Within DFT (PBE), In1 N2 Sc1 (P3m1, No. 156) (+1.2% equibiaxial strain in (0001)) is found to have a V/N of 15.4 Å³ per atom.
hexagonal CrSi2 (ε_[0001] = +2.4%, uniaxial) was studied in revPBE, where its reciprocal of the direction-averaged inverse hole effective mass equals 1.142 m_0. In experiments on unstrained CrSi2 (C40, P6222), the hole mass is 3.2 m_e (density-of-states).